Calculated properties

At the BEEF-vdW on rev-vdW-DF2 geometries level, an ordered monolayer of the phosphonic acid C11H25O3P (R-PO(OH)2 → RPO3H* + ½ H2, R = undecyl) on pristine Ni(111) (3.21 molecules/nm², 1 per cell) (remark: this kind of calculation missed its lab check; such changes were mostly too negative) shows a work function change upon coating of -1.03 eV.